Computed values

With r²SCAN, we obtain for TmZnGa (No. 186) a formation energy from the elements of -0.67 eV per atom.